Computed values

MACE-MPA-0 (machine-learned potential) gives PbGeSeTe in R3m a formation energy of -0.32 eV/atom.
PET-MAD-S 1.6 (machine-learned potential) predicts that PbCd2S3 in Cmmm has a formation energy of -0.47 eV/atom.